Simulation summary

- monoclinic Ni₃PdSi₄ (P2₁/m): r²SCAN density 6.48 g/cm^3, formation energy ΔEcp relative to the most competing phases 31 meV/atom, cohesive energy per atom 5.04 eV per atom, electronic density of states at the Fermi level N(EF) 0.27 per eV per atom
- 15R-zinc sulfide: r2SCAN+rVV10 lattice thermal conductivity along the most conductive direction at room temperature (BTE, r2SCAN) 34.90 W/m-K, ΔκL/κL from natural to isotopically pure composition (r2SCAN+vdW, 300 K) 12.0 %